We ran r²SCAN on an O atom (bonded to 1 Ga and 3 Zn; 3.12 Å from the defect) at interstitial H (charge +1; as a hydroxyl; nearest metals Zn at 2.4 Å, Zn at 2.4 Å, Zn at 2.4 Å, Zn at 2.7 Å and Ga at 2.7 Å) in gallium zinc oxide (amorphous, 1 Ga per 1 Zn) (remark: not checked against measurements; a learned potential made the glass; without the cell's charged background, about 0.2 eV higher per unit of positive charge; with the core hole its sign may differ) and found that its O 1s binding energy shift without final-state effects, relative to the O average in the defect-free film is 0.13 eV and its initial-state oxygen 1s core-electron binding energy minus that of the same atom without the defect is 0.00 eV. When an O atom (bonded to 1 In and 2 Zn; to 1 In and 3 Zn without the defect; 3.00 Å from the defect) at an O vacancy holding two H (charge +2; as one H on metal and a hydroxyl; the missing O was bonded to 1 In and 3 Zn; nearest metals In at 1.9 Å, Zn at 2.2 Å, Zn at 2.2 Å, Zn at 2.3 Å and In at 3.3 Å) in amorphous In-Zn oxide (In:Zn = 1:3) is calculated with r²SCAN (remark: not checked against measurements; a learned potential made the glass; without the cell's charged background, about 0.2 eV higher per unit of positive charge; with the core hole its sign may differ), the O 1s binding energy shift without final-state effects, relative to the O average in the defect-free film is 0.10 eV and the initial-state oxygen 1s core-electron binding energy minus that of the same atom without the defect is 0.17 eV. When an O atom (bonded to 2 In and 2 Zn; 2.66 Å from the defect) at an O vacancy with one H 2.1 Å away (charge -1; as H on metal; the missing O was bonded to 1 Ga and 3 Zn; the metals nearest to the vacant site are Ga at 1.5 Å, Zn at 1.7 Å, Zn at 1.8 Å, Zn at 2.0 Å and Zn at 3.3 Å) in a-In–Ga–Zn–O with cation ratio In:Ga:Zn = 1:1:2 is calculated with r²SCAN (remark: not checked against measurements; a learned potential made the glass; it may ionize in a larger cell; metals trap two of the electrons, and in HSE06 such forms are almost never as stable as charge +1; without the cell's charged background, about 0.2 eV higher per unit of positive charge; with the core hole its sign may differ), the O 1s binding energy shift without final-state effects, relative to the O average in the defect-free film is 0.12 eV and the initial-state oxygen 1s core-electron binding energy minus that of the same atom without the defect is -0.05 eV. We ran r²SCAN on an O atom (bonded to 3 Ga; 3.35 Å from the defect) at interstitial H (charge +1; as a hydroxyl; nearest metals Ga at 2.4 Å, Ga at 2.5 Å, Ga at 2.9 Å, Ga at 3.1 Å and Zn at 3.3 Å) in gallium zinc oxide (amorphous, 5 Ga per 1 Zn) (remark: not checked against measurements; a learned potential made the glass; without the cell's charged background, about 0.2 eV higher per unit of positive charge; with the core hole its sign may differ) and found that its O 1s binding energy shift without final-state effects, relative to the O average in the defect-free film is 0.08 eV and its initial-state oxygen 1s core-electron binding energy minus that of the same atom without the defect is -0.04 eV. We ran r²SCAN on an O atom (bonded to 1 In, 2 Ga and 1 Zn; 2.48 Å from the defect) at an O vacancy holding two H (charge 0; as two H on metals; the missing O was bonded to 2 In and 1 Ga; nearest metals Ga at 1.8 Å, In at 2.1 Å, In at 2.5 Å, Ga at 3.0 Å and Zn at 3.0 Å) in a-In–Ga–Zn–O with cation ratio In:Ga:Zn = 2:3:1 (remark: not checked against measurements; a learned potential made the glass; with the core hole its sign may differ) and found that its O 1s binding energy shift without final-state effects, relative to the O average in the defect-free film is 0.62 eV and its initial-state oxygen 1s core-electron binding energy minus that of the same atom without the defect is -0.43 eV. When an O atom (bonded to 2 In and 1 Zn; 3.37 Å from the defect) at an O vacancy holding one H (charge -1; as H on metal; the missing O was bonded to 2 In and 1 Ga; nearest metals In at 2.0 Å, In at 2.1 Å, Ga at 2.1 Å, Zn at 2.7 Å and Zn at 3.2 Å) in a-In–Ga–Zn–O with cation ratio In:Ga:Zn = 2:1:1 is calculated with r²SCAN (remark: not checked against measurements; a learned potential made the glass; it may ionize in a larger cell; metals trap two of the electrons, and in HSE06 such forms are almost never as stable as charge +1; without the cell's charged background, about 0.2 eV higher per unit of positive charge; with the core hole its sign may differ), the O 1s binding energy shift without final-state effects, relative to the O average in the defect-free film is -0.73 eV and the initial-state oxygen 1s core-electron binding energy minus that of the same atom without the defect is -0.13 eV. We ran r²SCAN on an O atom (bonded to 3 Ga; 3.17 Å from the defect) at an O vacancy (charge +2; the missing O was bonded to 3 Ga; nearest metals Ga at 1.9 Å, Ga at 2.2 Å, Ga at 2.6 Å, In at 2.8 Å and Ga at 3.1 Å) in amorphous In-Ga oxide (In:Ga = 1:2) (remark: not checked against measurements; a learned potential made the glass; includes a lasting rearrangement of the glass; without the cell's charged background, about 0.2 eV higher per unit of positive charge; with the core hole its sign may differ) and found that its O 1s binding energy shift without final-state effects, relative to the O average in the defect-free film is 0.10 eV and its initial-state oxygen 1s core-electron binding energy minus that of the same atom without the defect is -0.15 eV. When an O atom (neighbours Ga at 1.94 Å (which has 4 O), Zn at 1.96 Å (4 O), Zn at 1.97 Å (4 O), Zn at 2.01 Å (3 O); 2.57 Å from the defect) at an O vacancy (charge +2; the missing O was bonded to 4 Zn; nearest metals Zn at 2.4 Å, Zn at 2.8 Å, Zn at 3.0 Å, Zn at 3.1 Å and Ga at 3.6 Å) in amorphous In-Ga-Zn oxide (In:Ga:Zn = 1:3:6) is calculated with r²SCAN (remark: not checked against measurements; a learned potential made the glass; includes a lasting rearrangement of the glass; without the cell's charged background, about 0.2 eV higher per unit of positive charge; with the core hole its sign may differ), the O 1s binding energy shift without final-state effects, relative to the O average in the defect-free film is 0.84 eV and the initial-state oxygen 1s core-electron binding energy minus that of the same atom without the defect is 0.57 eV. We ran r²SCAN on an O atom (bonded to 4 In; 3.40 Å from the defect) at interstitial H (charge -1; as H on metal; nearest metals In at 1.7 Å, In at 2.5 Å, In at 3.1 Å, In at 3.3 Å and In at 3.4 Å) in indium zinc oxide (amorphous, 5 In per 1 Zn) (remark: not checked against measurements; a learned potential made the glass; usually not the lowest form at this charge; includes a lasting rearrangement of the glass; without the cell's charged background, about 0.2 eV higher per unit of positive charge; with the core hole its sign may differ) and found that its O 1s binding energy shift without final-state effects, relative to the O average in the defect-free film is 0.00 eV and its initial-state oxygen 1s core-electron binding energy minus that of the same atom without the defect is -0.02 eV. When an O atom (bonded to 2 In and 1 Zn; 3.67 Å from the defect) at an O vacancy with one H 4.0 Å away (charge -1; as H on metal; the missing O was bonded to 1 In, 1 Ga and 1 Zn; the metals nearest to the vacant site are Ga at 1.4 Å, In at 1.7 Å, Zn at 2.2 Å, Zn at 3.3 Å and In at 3.5 Å) in amorphous InGaZnO4 is calculated with r²SCAN (remark: not checked against measurements; a learned potential made the glass; metals trap two of the electrons, and in HSE06 such forms are almost never as stable as charge +1; without the cell's charged background, about 0.2 eV higher per unit of positive charge; with the core hole its sign may differ), the O 1s binding energy shift without final-state effects, relative to the O average in the defect-free film is -0.45 eV and the initial-state oxygen 1s core-electron binding energy minus that of the same atom without the defect is 0.08 eV. We ran r²SCAN on an O atom (bonded to 2 In and 1 Ga; to 2 In and 2 Ga without the defect; 2.78 Å from the defect) at an O vacancy holding two H (charge 0; as two H on metals; the missing O was bonded to 3 In and 1 Ga; nearest metals In at 1.9 Å, In at 2.1 Å, Ga at 2.4 Å, In at 2.5 Å and In at 3.9 Å) in indium gallium oxide (amorphous, 1 In per 1 Ga) (remark: not checked against measurements; a learned potential made the glass; with the core hole its sign may differ) and found that its O 1s binding energy shift without final-state effects, relative to the O average in the defect-free film is 0.02 eV and its initial-state oxygen 1s core-electron binding energy minus that of the same atom without the defect is -0.12 eV. We ran r²SCAN on an O atom (neighbours Zn at 1.84 Å (which has 3 O), Zn at 1.89 Å (4 O), In at 2.02 Å (5 O); 3.56 Å from the defect) at an O vacancy (charge 0; the missing O was bonded to 1 In and 3 Zn; nearest metals Zn at 1.7 Å, In at 2.4 Å, Zn at 2.4 Å, Zn at 2.7 Å and Zn at 3.0 Å) in amorphous In-Zn oxide (In:Zn = 1:2) (remark: not checked against measurements; a learned potential made the glass; with the core hole its sign may differ) and found that its O 1s binding energy shift without final-state effects, relative to the O average in the defect-free film is -0.17 eV and its initial-state oxygen 1s core-electron binding energy minus that of the same atom without the defect is -0.45 eV.